First-principles data

AsGa, complex of a Ga-on-As antisite defect and an As-on-Ga antisite defect, charge -1, spin 1/2, about C3v symmetry, nucleus: As with 3 Ga at 2.46 Å and 1 As at 2.52 Å, with the most spin, mean of 3 alike; r²SCAN on HSE06 geometries (remark: this charge is never the stable one; the isotropic part lacks core polarization; in a test radical the isotropic part was over 25% off the all-electron value); Fermi contact hyperfine constant of ⁷⁵As 262 MHz; axial hyperfine interaction parameter b for ⁷⁵As (where A∥ = a + 2b) 44.9 MHz